DFT results

- interstitially incorporated O close to where an amorphous HfO2 film meets a single layer of WS2, 0.1 Å into the monolayer WS2 from interface 1, bonded to 1 S at charge 0, bonded to 1 H + 1 Hf at charge -2: TASK (remark: one site in one model; the defect moves or rebonds away from this site; the same calculation in HSE06 missed its lab check) (0/-2) charge transition level above the VBM of monolayer WS2 1.05 eV